{"compound": "Fe2Al3", "space_group": "P-3m1", "method": "TASK", "remark": "not the ground state", "total magnetic moment per atom [Bohr magnetons per atom]": 0.88}
{"compound": "TaRuCoAl", "space_group": "Pmmm", "method": "HSEsol", "total magnetic moment per atom [Bohr magnetons per atom]": 0.26}
{"compound": "LaYPt4Ni6", "space_group": "Immm", "system": "spins alternating (010) planes", "method": "DFT-HSE06", "remark": "doubtful", "total magnetic moment per atom [Bohr magnetons per atom]": 0.00}
{"compound": "MgVI4", "space_group": "P2/m", "method": "r²SCAN+rVV10", "total magnetic moment per atom [Bohr magnetons per atom]": 0.50}
{"compound": "Fe3Co2Pt6Ni", "space_group": "Amm2", "method": "OFR2", "total magnetic moment per atom [Bohr magnetons per atom]": 1.30}
{"compound": "FeCo9Pt2", "space_group": "P3m1", "method": "DFT-HSE06", "remark": "doubtful: the cells may be in different spin or electronic states, so their differences needn't come from the stated change", "total magnetic moment per atom [Bohr magnetons per atom]": 1.76}
{"compound": "Co2Pt2PdNi", "space_group": "P4mm", "system": "+1.5% biaxial strain in the (001) plane, other dimensions held", "method": "DFT-PBEsol", "total magnetic moment per atom [Bohr magnetons per atom]": 0.93}
{"compound": "Nd2CuO4", "space_group": "I4/mmm", "method": "DFT-HSE06", "remark": "doubtful", "total magnetic moment per atom [Bohr magnetons per atom]": 0.71}